First-principles data

[ωB97M-V//ωB97X-D3(BJ)] gas-phase dissociation HfEt(NMe2)⁺ (rearranged) → Hf(NMe2) + C2H5⁺ (remark: not checked against measurements): fragmentation energy at 0 K = 4.85 eV
[PBE0-D3(BJ)//ωB97X-D3(BJ)] reactant complex of the gas-phase protolysis Rh(acac)3 + CH3OH → Rh(CH3O)(acac)2 + Hacac, singlet; Hacac: acetylacetone (enol), acac: acetylacetonate (remark: not checked against measurements): enthalpy relative to the separated reactants at 298 K = -36.7 kJ/mol
[HISS] SiO2 on Si(001), Si dangling bond (backed by three Si, a model of the Pb1 centre) with Al in place of the Si near the interface, 0.7 Å into the Si from interface 2 (remark: one site in one model; a hybrid's energy for a metal is a doubtful reference; not checked against measurements): passivation reaction energy (negative if exothermic) exchanging atoms with fcc Al and Si (Fermi level at mid-gap of Si) = -0.25 eV
[r2SCAN-D4//ωB97X-D3(BJ)] entrance complex for the NbBr4 + CH3Br abstraction channel of the gas-phase NbBr5 + CH3 reaction, doublet state (remark: not checked against measurements): enthalpy relative to the separated reactants at 298 K = -18.5 kJ/mol